DFT results

At the r²SCAN with the coupling to phonons level, Cs3Ag7 [Cmmm] shows a linear specific heat coefficient γel (r2SCAN, incl. any SOC correction) of 9.04 mJ/(mol K²).